Calculated properties

Formula & Space group & System & Functional & Remark & Result \\
\hline
triclinic RaOs2F12 & P-1 & - & r2SCAN+rVV10 & - & exfoliation energy per unit area 16.8 meV/Å^2; E_exf 28 meV/atom; ionization potential (IP) of the isolated layer 8.68 eV \\
orthorhombic BaSnS3 & Pnma & interstitial tin, in the growth environment that most promotes this defect & r2SCAN+rVV10 with HSE06 band edges & further charges may be stable & ΔE_f(q = +4) with the Fermi energy at the VBM -0.84 eV; ΔE_f(q = +3) with the Fermi energy at the VBM -0.39 eV; ΔE_f(q = +2) with the Fermi energy at the VBM -0.02 eV; ΔE_f(q = +1) with the Fermi energy at the VBM 1.22 eV; ΔE_f(q = 0) with the Fermi energy at the VBM 2.08 eV \\